Calculated properties

compound	space group	case	theory	remark	result
an isolated pair of neutral Mn and As atoms	-	lowest electronic state found	scalar-relativistic r2SCAN	-	highest occupied one-electron energy level at an internuclear separation of 0.25 Å -4.11 eV; highest occupied one-electron energy level at an internuclear separation of 0.3 Å -4.01 eV; highest occupied one-electron energy level at an internuclear separation of 0.35 Å -4.15 eV; highest occupied one-electron energy level at an internuclear separation of 0.4 Å -5.24 eV; highest occupied one-electron energy level at an internuclear separation of 0.45 Å -5.26 eV; highest occupied one-electron energy level at an internuclear separation of 0.5 Å -5.19 eV
the reaction CCO* → C2* + O* on Rh(111) precovered with 7.9 O per nm²	-	1.01 nm² cell	r2SCAN+rVV10//rev-vdW-DF2	not checked against measurements; the layer rearranges into a higher form than its reference, and a lower one may exist; the search may have missed a lower arrangement of the layer; the slab's lower magnetic state isn't used	ΔE_rxn (species adsorbed separately) 2.51 eV
amorphous form of InGaZnO₄	-	O atom (bonded to 1 Ga and 2 Zn at 1.82 to 1.97 Å), no defects, quench #2	LAK on r2SCAN geometries	such values missed their lab check; a learned potential made the glass	oxygen-17 quadrupolar coupling C_Q 3.72 MHz
gas-phase PdH₂ fragmenting into PdH and atomic hydrogen	-	-	CCSD(T)//ωB97X-D3(BJ)	not checked against measurements; a species has a lower, rearranged form	dissociation energy at 0 K 1.08 eV
ZrO₂ (zirconium dioxide)	Pca2₁, orthorhombic	cobalt at an interstitial site	HSE06 hybrid DFT	a lower state may be missing; a charge may not be stable; a further charge may be stable; the carriers may be the host's own; this method missed its lab check	highest stable charge state 4 e
clean Si(001)-(2×1) surface, ε_xx = ε_yy = +3.0%	-	reaction SiH2Cl2(g) → SiH2Cl* + Cl* (dissociative adsorption; the two halves go to facing atoms of two dimer rows) at whichever two nearby dimer atoms give the lowest path (bare Si and bare Si), 2.51 nm² slab cell	rev-vdW-DF2//r2SCAN+rVV10	not checked against measurements; a bare dimer is flat rather than buckled in some state; on this stretched face a flat dimer may be lower	reaction energy ΔE, separated reactants → product -1.92 eV; energy change from the separated reactants to the product, at the best site located -2.27 eV
C at the Σ13(431)[1̄11] symmetric tilt GB in bcc Mo	-	interstitial impurity, 3.95 impurity atoms per nm²	r2SCAN + Landauer transport	this method missed its lab check on pure metals' clean boundaries; the solute changed the boundary's structure; may not be converged	added area-specific resistance vs. the undoped boundary 0.042 fΩ m²; RA 0.853 fΩ m²; mean electron reflection probability 50.2 %; area-normalised Landauer conductance, G/A 0.5884 ×10¹⁵ S/m²
AlF₃ in amorphous form	-	reaction AlCl* + F* + HCl(g) → AlCl2* + HF(g) at a top Al atom (originally bonded to 5 F), lateral cell area of 1.39 nm²	ωB97M-V//r2SCAN+rVV10	not checked against measurements; one site of one small amorphous model	energy of reaction for ligand uptake 0.44 eV